Computed values

Ta₃NbSe₈ in R-3m, rhombohedral by HSEsol (remark: doubtful: it includes the strain energy of another functional's geometry) → mixing enthalpy with respect to R-3m TaSe₂ and R-3m NbSe₂ -1.400 meV atom⁻¹